First-principles data

transition-state theory on r²SCAN+rVV10 (no better than guessing on published processes) predicts that the initial uptake of (1,3-cyclohexadiene)(p-cymene)ruthenium after the inhibitor acetic acid (100 Pa; a layer with a one-molecule gap in each cell wherever it stays) on bare ruthenium(0001) versus amorphous SiO$_{2}$, OH coverage 4.1 nm⁻² (precursor pressure of 10 Pa) (remark: this method missed its lab check on sticking probabilities; first steps on ideal surfaces, not a film's selectivity; one patch of a glass that a learned potential made; the limits are for a further step that takes 1 s or no time; the slab has a lower form; this approach missed its lab check on selectivity; uptake on Ru(0001) is rough; uptake on SiO2 is rough) has a lower estimate of log10 of the relative uptake rate, Ru(0001) vs. SiO$_{2}$, at T = 150 °C of -10.3, a lower estimate of log10 of the relative uptake rate, Ru(0001) vs. SiO$_{2}$, at T = 250 °C of -8.3, an upper limit of log10(R_Ru(0001)/R_SiO$_{2}$) for uptake at 150 °C of 2.7 and an upper limit of log10(R_Ru(0001)/R_SiO$_{2}$) for uptake at 250 °C of 4.7.